First-principles data

[DFT (r2SCAN)] MgCl2 (P6_3/mmc): theoretical direct gap E_g,dir = 4.668 eV [observed: MgCl2 (R-3m): band gap = 9.2 eV]
[DFT (PBEsol)] Ag4Cu5Sn2Sb (Cm), -4.5% biaxial strain in the (001) plane: relative change in the (001) interplanar spacing = 7.492 %
[DFT (PBE)] PbZrSe3 (P4mm), on the lattice of PbZrS3: average nearest-neighbor distance = 2.609 Å, mean distance between the Se site and its first-shell neighbors = 2.569 Å
[DFT (PBE)] Ni3AgAl4 (Cmmm), -1.5% biaxial strain in the (001) plane: near-Fermi-level density of states (DOS, window half-width ≈ 0.2 eV) = 0.335 states/eV per atom